formula; symmetry; theory; effective density of valence states at 300 K [per cm³]; distance to the next valence band of its spin [eV]; distance to the valence top of the other spin [eV]
CaUSi2O7; C2, monoclinic; r²SCAN+U; 1.5e+21; 0.00; 2.22
AgSeO4; C2/c, monoclinic; r2SCAN; 4.8e+19; 0.35; 0.93